[PBEsol ΔSCF on r2SCAN+rVV10 geometries] (101) face of alpha-cristobalite (SiO2) bearing 4.9 silicon-bonded CH3 groups per square nanometer, C atom (in C5H8O2; bonded to H and 2 C) of reacted acetylacetone (enol) (turned into C6H11O2 (with CH3 from the slab, on Si)), surface concentration Γ = 0.61 nm⁻² (remark: its lab check passed, but had no case like this; other products may be lower): C 1s core-electron binding energy (CEBE) from the adsorbate-free substrate's vacuum level on a scale anchored to one measured line = 288.79 eV
[PBEsol ΔSCF on r2SCAN+rVV10 geometries] bare Co(0001) surface, C atom (in C7H10Pt; bonded to 3 C and Pt) of reacted Pt(MeCp)Me3 (split into C7H10Pt (on Co) and 2 × CH3 (on Co)), surface concentration Γ = 1.19 nm⁻² (remark: its lab check passed, but had no case like this; other products may be lower): E_B(C 1s) (E_F = 0, calibrated to one experimental line) = 284.40 eV
[r2SCAN ΔSCF on r2SCAN+rVV10 geometries] bare Ru(0001) surface, C atom (bonded to H, O and C, and to Ru of the surface) of intact adsorbed benzaldehyde, surface concentration Γ = 0.99 nm⁻² (remark: its lab check passed, but had no case like this): E_B(C 1s) (E_F = 0, calibrated to one experimental line) = 285.04 eV
[r2SCAN ΔSCF on r2SCAN+rVV10 geometries] gaseous (ethyldimethylamine)trihydridoaluminium (AlH3(NEtMe2)), C atom (bonded to 2 H, N and C), isolated molecular species (remark: its lab check passed, but lacked some of these elements): binding energy E_b of the carbon 1s level with respect to the vacuum level on a scale anchored to one measured peak = 292.07 eV, C 1s core-level shift with respect to C bound to 4 H atoms in gaseous CH4 = 1.23 eV, initial-state contribution to the C 1s core-level shift relative to C bonded to 4 H in gas-phase CH4 = 2.11 eV, final-state contribution to the C 1s core-level shift relative to C bonded to 4 H in gas-phase CH4 = -0.88 eV
[r2SCAN ΔSCF on r2SCAN+rVV10 geometries] O-covered Mo(110) (0.50 ML, threefold sites, 2×1), C atom (bonded to O and 2 C, and to Mo of the surface) of intact adsorbed hexafluoroacetylacetone (enol), surface concentration Γ = 0.89 nm⁻² (remark: its lab check passed, but had no case like this; at best metastable, as a reacted form is lower): E_B(C 1s) (E_F = 0, calibrated to one experimental line) = 285.74 eV
[r2SCAN ΔSCF on r2SCAN+rVV10 geometries] clean monoclinic ZrO2(-111) surface, C atom (bonded to 2 H, N and C, and to Zr of the surface) of intact adsorbed Hf(NEtMe)4, surface concentration Γ = 0.75 nm⁻² (remark: its lab check passed, but had no case like this): C 1s core-electron binding energy (CEBE) from the adsorbate-free substrate's vacuum level on a scale anchored to one measured line = 290.72 eV
[HSE06 ΔSCF on r2SCAN+rVV10 geometries] gaseous (tert-butylimido)tris(dimethylamido)tantalum (Ta(NtBu)(NMe2)3), C atom (bonded to 3 H and N; one of 6 alike), isolated molecular species (remark: its lab check passed, but lacked some of these elements): binding energy E_b of the carbon 1s level with respect to the vacuum level on a scale anchored to one measured peak = 290.82 eV, C 1s core-level shift with respect to C bound to 4 H atoms in gaseous CH4 = -0.02 eV
[RPBE ΔSCF on r2SCAN+rVV10 geometries] bare Cu(111) surface, C atom (in C3H9GeO3; bonded to 3 H and O; one of 3 alike) of reacted Ge(OMe)4 (split into C3H9GeO3 (on Cu) and CH3O (on Cu)), surface concentration Γ = 1.14 nm⁻² (remark: its lab check passed, but had no case like this; other products may be lower; the hole is probably overscreened in this small cell; a charge-transfer final state, so the main line may lie higher): E_B(C 1s) (E_F = 0, calibrated to one experimental line) = 286.49 eV